Computed values

r2SCAN run on WGe2 (I4/mmm), (110) surface finished: surface energy γ = 1.85 J/m2
r2SCAN run on CoBe2(20-21) slab (P-62m, no. 189) (remark: perhaps lowered by a distortion) finished: surface energy γ = 2.39 J/m2
r2SCAN run on FeCo4Ni2CuB4 (Pm), (010) surface finished: surface energy γ = 2.57 J/m2
r2SCAN run on LaV3O9 (P21/m), (010) surface finished: surface energy γ = 0.53 J/m2
r2SCAN run on LaInBi2 (P21/m), (11-1) surface (remark: perhaps lowered by a distortion) finished: surface energy γ = 0.56 J/m2
r2SCAN run on Cs4Ti3SiB4O16(112) slab (I-42m, no. 121) finished: surface energy γ = 0.43 J/m2
r2SCAN run on Ba2BiCdO6(01-12) slab (R-3, no. 148) finished: surface energy γ = 0.65 J/m2
r2SCAN run on Ti2MoSi(113) slab (Ama2, no. 40) finished: surface energy γ = 2.17 J/m2
r2SCAN+rVV10 run on Li2TiSe3 (C2/m), (131) surface finished: surface energy γ = 0.46 J/m2
r2SCAN run on Li5Al10Nb3V2N20(001) slab (P2_1, no. 4) finished: surface energy γ = 1.84 J/m2
PBEsol run on Nb6InSb(321) slab (Pm-3, no. 200) finished: surface energy γ = 2.25 J/m2
r2SCAN run on FeCoNi2(001) slab (P4/mmm, no. 123) finished: surface energy γ = 2.62 J/m2